Simulation summary

## reaction MoOCl4(g) + 11/4 SiH3CH3(g) → MoSi2(s) + 3/4 SiCl4(g) + CO(g) + 17/4 H2(g) + 7/4 CH4(g) + HCl(g)
CCSD(T) with measured sublimation enthalpies and rev-vdW-DF2's formation energy of the solid results
change in enthalpy on reaction, ΔH, at 298 K: -3.63 eV

## wurtzite Al₀.₆₇Sc₀.₃₃N alloyed with In at 4.17% of the cation sites, σ = 0, single SQS configuration, Al₃₀Sc₁₆In₂N₄₈
r2SCAN+rVV10 results
cell volume per cation: 23.40 Å³
c/a: 1.534
mean wurtzite internal parameter u: 0.3943

## a-Si₃N₄ with 4.3 NH₂/nm² and 4.3 NH/nm², reaction Mo(CO)6 → MoC6O6(NH2)* (in which the surface's Si-N bond parts, with what it took from the surface in brackets) at a full inhibitor layer of butanal (bound by butanal → C4H8O*; 0.9 per nm²), 1.16 nm² of surface per supercell
HSE06-D3(BJ)//r2SCAN+rVV10 results
remark: not checked against measurements; its edge-sharing tetrahedra may be unusually reactive; one patch of a glass that a learned potential made; the slab has a lower form
energy change of reaction from isolated reactants to adsorbed products: -0.64 eV

## amorphous InGaZnO₄, O atom (bonded to 2 Ga and 1 Zn; 3.26 Å from the defect) at an O vacancy (charge 0; the missing O was bonded to 1 In and 2 Zn; nearest metals Zn at 1.9 Å, In at 1.9 Å, Zn at 2.3 Å, Ga at 2.8 Å and Ga at 3.0 Å)
DFT-r2SCAN results
remark: not checked against measurements; a learned potential made the glass; with the core hole its sign may differ
ΔEB(O 1s, initial state) with respect to the pristine-film O average: 0.05 eV
ΔEB(O 1s, initial state) with respect to the same site in the defect-free cell: 0.10 eV

## Si_3≡Si• centre near the interface of SiO₂ on Si₀.₇₅Ge₀.₂₅(001) strained to Si, 0.8 Å into the Si0.75Ge0.25 from interface 2, total charge 0, reaction: Si• + HF → Si-F + H
r2SCAN+rVV10 + transition-state theory with a kT/h prefactor results
remark: one path at one site in one model; the released atom ends up bonded, not free; not checked against measurements
log10 of the forward rate constant (s⁻¹) from the ZPE-corrected barrier at 125 °C: 2.1
log10 of the forward rate constant (s⁻¹) from the ZPE-corrected barrier at 400 °C: 6.7

## alpha-quartz silicon dioxide (#154), Si vacancy (V_Si), charge -3, spin 1/2, about C1 symmetry, nucleus: O with 1 Si at 1.57 Å, 2.35 Å from the atom with the most spin
PBEsol on HSE06 geometries results
remark: HSE06, which gave the structure, may spread the hole too far
isotropic ¹⁷O HFCC: -102 MHz
uniaxial hyperfine constant b of the oxygen-17 nucleus (A∥ = a + 2b): -49.8 MHz
oxygen-17 quadrupole coupling constant (QCC): -5.48 MHz
Voronoi atomic spin population ρ: 0.339 electrons

## interstitial tungsten embedded within a suspended 2H-phase WSe₂ monolayer subjected to 4% equibiaxial tension
DFT-HSE06 results
lowest-energy charge state for a mid-gap Fermi level: 0.00 e
stable charge state, max.: 1 e
lower end of the range of stable charges: 0.00 e

## wet-etch step in which aqueous HF₂⁻ breaks the Si-H bond of the silicon model cluster SiH(SiH₃)₂-H, 1 further explicit water, etchant at 1 mol/L, associative path
PBE0-D3(BJ)/SMD//B3LYP-D4 results
remark: this method missed its lab check; the change with temperature is unreliable; B3LYP-D4 and ωB97M-V disagree, so the saddle may be misplaced; with so few waters the separated reactants lie too high, so the etchant seems too reactive
log₁₀(k_TST/s⁻¹) per bond (80 °C, [etchant] = 1 M): -1.5

## Si(110), with one F on each top Si atom, etch step (*Si)SiF3 + HF(g) → *SiH + SiF4(g) (HF breaking the last Si-Si back bond; once the site has reacted with 2 F2), 1.25 nm² cell
rev-vdW-DF2//r2SCAN+rVV10 results
remark: not checked against measurements
energy of adsorption before reaction (negative = favourable): -0.21 eV

## a-HfO₂ slab with 6.7 surface OH per nm², reaction O-H* + HfCpCl3 → O-Hf(C5H5)Cl2* + HCl (HfCpCl3 = trichloro(cyclopentadienyl)hafnium) at a full inhibitor layer of (dimethylamino)trimethylsilane (bound by SiMe3(NMe2) + H* → SiC3H9* + C2H7N; 2.5 per nm²), less one molecule per cell,, surface cell area 1.19 nm², p = 10 Pa
transition-state theory on rev-vdW-DF2//r2SCAN+rVV10 results
remark: not checked against measurements; one patch of a glass that a learned potential made; with estimated vibrations
activation energy of the reaction from the adsorbed state, from the local Arrhenius slope at 250 °C: 1.07 eV
decadic logarithm of the rate coefficient in s⁻¹ for reaction out of the adsorbed state at 250 °C: 3.8
log10 of the backward rate constant (s⁻¹) at 250 °C: 10.9
log10 of the reactive sticking coefficient at 250 °C: -6.7

## bond scission of adsorbed CH₃CH₂CH₂C that gives CH₃CH₂CHC* and H* on rhodium (211)
harmonic transition-state theory on optB88-vdW//rev-vdW-DF2 results
remark: the same calculation in rev-vdW-DF2 missed its lab check on barriers
log10 of the forward rate constant in s⁻¹ at 200 °C: 7.7
log10 of the forward rate constant in s⁻¹ at 300 °C: 8.6
log10 of the forward rate constant in s⁻¹ at 400 °C: 9.2
log10 kb (s⁻¹ per site, unit coverages) at 300 °C: 6.5

## platinum (#225), cleavage along a (111) plane doped with Ru at Pt sites, Ru coverage 3.72 atoms nm⁻² or 1 per 4 primitive 1×1 cells, no net cell charge, cleavage through a 2.27 Å interlayer gap
RPBE on rescaled r2SCAN geometries results
remark: not checked against measurements
relaxed cleavage energy (sum over both faces): 2.88 J/m²